PbCdS2 (I-42d)
functional: PBEsol
CBM effective mass: 0.45 mₑ

MgCd2Zn2O5 (I-4m2), biaxially strained by -0.8% in the (001) plane
functional: r²SCAN
V/N: 13 Å³ per atom